Simulation summary

reactant complex of the gas-phase oxidative addition Rh(EtCp)(CO) + SiH2Cl2 → Rh(SiH2Cl)(EtCp)Cl(CO), spin-zero state by ωB97M-V//ωB97X-D3(BJ) (remark: not checked against measurements) -> enthalpy at 298 K relative to the separated reactants -71.8 kJ/mol
the product complex of the gas-phase ligand exchange InF3 + BCl3 → InClF2 + BCl2F, singlet by ωB97M-V//ωB97X-D3(BJ) (remark: not checked against measurements) -> enthalpy at 298 K relative to the separated reactants -198.6 kJ/mol
gas-phase Zr(N(CH3)2)4·OH complex preceding the abstraction that gives Zr(CH3NCH2)(N(CH3)2)3 and H2O, doublet state by PBE0-D3(BJ)//ωB97X-D3(BJ) (remark: not checked against measurements) -> enthalpy at 298 K relative to the separated reactants -231.1 kJ/mol
the product complex of the gas-phase ligand exchange ZrCl4 + GeH4 → ZrHCl3 + GeH3Cl, singlet by PW6B95-D3(BJ)//ωB97X-D3(BJ) (remark: not checked against measurements) -> enthalpy at 298 K relative to the separated reactants 100.7 kJ/mol
product complex of the gas-phase abstraction Ni(tmeda)Cl2 + Cl → Ni(CH3N(CH2)CH2CH2N(CH3)CH3)Cl2 + HCl, doublet; tmeda: tetramethylethylenediamine by PW6B95-D3(BJ)//ωB97X-D3(BJ) (remark: not checked against measurements; spin-contaminated) -> enthalpy at 298 K relative to the separated reactants -129.1 kJ/mol
pre-reactive complex for the protonolysis reaction Nb(OH)F4 + H2O → Nb(OH)2F3 + HF in the gas phase, spin-zero state by ωB97M-V//ωB97X-D3(BJ) (remark: not checked against measurements) -> enthalpy at 298 K relative to the separated reactants -75.4 kJ/mol
pre-reaction complex for the gas-phase abstraction reaction Al(C2H5)3 + F → Al(CH3CH)(C2H5)2 + HF, doublet state by r2SCAN-D4//ωB97X-D3(BJ) (remark: not checked against measurements) -> enthalpy at 298 K relative to the separated reactants -414.7 kJ/mol
pre-reactive complex for the protonolysis reaction RhCl(CO)2 + CH3CH2OH → Rh(CH3CH2O)(CO)2 + HCl in the gas phase, spin-zero state by PBE0-D3(BJ)//ωB97X-D3(BJ) (remark: not checked against measurements) -> enthalpy at 298 K relative to the separated reactants -119.1 kJ/mol
product complex of the gas-phase reaction Ti(N(CH3)2)4 + SiH3NHSiH3 → Ti(N(SiH3)2)(N(CH3)2)3 + HN(CH3)2, singlet; second reactant: a molecular model of an imide bridge; surface modeled: silicon nitride by r2SCAN-D4//ωB97X-D3(BJ) (remark: not checked against measurements) -> enthalpy at 298 K relative to the separated reactants -56.5 kJ/mol
the product complex of the gas-phase protolysis Cu(P(CH3)3)Cp + HCl → Cu(P(CH3)3)Cl + CpH, singlet by PW6B95-D3(BJ)//ωB97X-D3(BJ) (remark: not checked against measurements) -> enthalpy at 298 K relative to the separated reactants -81.1 kJ/mol
reactant complex (RC) for the ligand-exchange reaction Nb(CH3)3Cl2 + Zn(C2H5)2 → Nb(C2H5)(CH3)3Cl + Zn(C2H5)Cl in the gas phase, spin-zero state by r2SCAN-D4//ωB97X-D3(BJ) (remark: not checked against measurements) -> enthalpy at 298 K relative to the separated reactants -20.1 kJ/mol
the reactant complex of the gas-phase protolysis ScClF2 + HF → ScF3 + HCl, singlet by PW6B95-D3(BJ)//ωB97X-D3(BJ) (remark: not checked against measurements) -> enthalpy at 298 K relative to the separated reactants -74.6 kJ/mol
reactant complex of the gas-phase protolysis Ni(Me-amd)2 + HCOOH → Ni(Me-amd)(HCOO) + HMe-amd, singlet; HMe-amd: N,N'-dimethylacetamidine, Me-amd: N,N'-dimethylacetamidinate by PBE0-D3(BJ)//ωB97X-D3(BJ) (remark: not checked against measurements) -> enthalpy at 298 K relative to the separated reactants -55.0 kJ/mol
reactant complex of the gas-phase abstraction Sc(acac)3 + OH → Sc(CH3C(O)CHC(CH2)O)(acac)2 + H2O, doublet; acac: acetylacetonate by PBE0-D3(BJ)//ωB97X-D3(BJ) (remark: not checked against measurements) -> enthalpy at 298 K relative to the separated reactants -43.4 kJ/mol
intermediate of the gas-phase ligand exchange Ta(N(CH3)2)5 + AlH(CH3)2 → TaH(N(CH3)2)4 + Al(N(CH3)2)(CH3)2, S = 0, new bonds formed and old bonds not yet broken by PBE0-D3(BJ)//ωB97X-D3(BJ) (remark: not checked against measurements) -> enthalpy at 298 K relative to the separated reactants -150.5 kJ/mol
pre-reactive complex for the protonolysis reaction B(CH3)3 + CH3CH2OH → B(CH3)2(OCH2CH3) + CH4 in the gas phase, spin-zero state by ωB97M-V//ωB97X-D3(BJ) (remark: not checked against measurements) -> enthalpy at 298 K relative to the separated reactants -23.5 kJ/mol